Calculated properties

WUC2 [Pnma] by r2SCAN => volume 12.7 Å³/atom